According to HSE06, a lithium atom occupying a gallium lattice site neighboring a phosphorus atom occupying a nitrogen lattice site in wurtzite GaN (charge +1, spin 1/2, about C1 symmetry, nucleus: Ga with 3 N at 1.88 to 1.90 Å, 2.94 Å from the atom with the most spin) (remark: this charge is never the stable one; the isotropic part lacks core polarization) has a gallium-69 contact hyperfine constant of -6.13 MHz and an axial hyperfine coupling constant b of ⁶⁹Ga (with A∥ = a + 2b) of 7.11 MHz.